DFT results

With HSE, we obtain for Mg3Sb2 (P-3m1) (+0.5% uniaxial strain along [0001]) a theoretical band gap of 0.58 eV. In the lab, unstrained Mg3Sb2 (α, P-3m1) shows a band gap of 0.82 eV (298 K).

Calculations on Rb2AuCuSe2 (C2/m) (+1% uniaxial strain along [001]) with r2SCAN+D3(BJ)-ATM+SOC yield a volume of 33.4 Å3/atom.

Calculations on Al5As2Sb3 (R3m) with HSE yield a conduction-band effective mass of 0.13 mₑ.

With r²SCAN, we obtain for YbCd2Sb2 (P-3m1) (remark: 4f levels left out) a mean density of states in a window of roughly ±0.2 eV centred on EF of 1.616 states/eV per atom.

With r²SCAN, we obtain for Ge6SiC (R3m) (+0.5% uniaxial strain along [0001]) an average strain perpendicular to the loading direction of -0.085 %.

Calculations on Te2Se (R3m) (-2.4% biaxial strain in the (0001) plane) with r2SCAN+rVV10 yield a volume of 30.1 Å3/atom.

With PBEsol+DMFT, we obtain for BaTiMnAs2O (No. 47) a largest persistent d-electron local moment in the paramagnet of 3.772 μB and a maximum equal-time d-shell moment of 3.913 μB.

With r²SCAN, we obtain for LaPt2AgSi2 (lanthanum platinum silver silicide) (No. 164) a volume of 18.7 Å3/atom.

With HSE, we obtain for Ti4LiCu (Cmmm) (on the lattice of Zr4LiCu) (remark: without LO-TO splitting) a highest phonon wavenumber at q = 0 (without LO–TO splitting) of 349 cm^-1.

Calculations on Al (No. 139) with r²SCAN yield a theoretical band gap of 0.00 eV. Experiment gives Al (Fm-3m) a band gap of 0 eV (a metal, no gap).

Calculations on Ta3Mo3Pt2 intermetallic (No. 155) with OFR2 yield a mean density of states in a window of roughly ±0.2 eV centred on EF of 0.999 states/eV per atom.

With r²SCAN, we obtain for MoCuAl intermetallic (No. 74) an electron-phonon coupling strength λ of 0.346 and an electron mean free path at 300 K of 5.183 nm.